Within DFT-PBE, L10 PtZn (remark: without LO-TO splitting) is found to have a highest phonon wavenumber at q = 0 (without LO–TO splitting) of 190 1/cm. Within DFT-PBE, NbVCo6 in R3m, rhombohedral is found to have a lattice parameter a of 5.075 Å and a c-axis lattice parameter of 36.95 Å. Within DFT (LDA), RuCu3Al8 in C222 (+2% biaxial strain in the (010) plane) (remark: doubtful) is found to have an elastic strain energy of 5.332 meV per atom. Tm3Co11B4 in P6/mmm, hexagonal was studied in DFT-PBE, where its E_f equals -0.39 eV/atom. Within SevenNet-l3i5 (machine-learned potential), Fe4Co3Ni in Pmm2, orthorhombic (biaxial ε∥ = -1%, (010) plane) is found to have a volume of 10.9 Å³ per atom. Within vdW-DF-cx, CaSrNF in R3m (-0.5% biaxial strain in the (0001) plane) is found to have a volume of 16.9 Å³ per atom. Within HSE06@PBE, h-BN in P63/mmc, hexagonal (under uniaxial strain of +1.6% in the [1-100] direction) is found to have a calculated Eg of 4.71 eV. As measured, unstrained BN (hexagonal, P63/mmc) has a band gap of 5.97 eV (bulk). ordered In2S2.5Se0.5 in C2, monoclinic (under uniaxial strain of -0.5% in the [100] direction) was studied in DFT (LDA), where its lowest q = 0 optical phonon frequency ν_opt (minus sign if imaginary) equals 58.90 1/cm.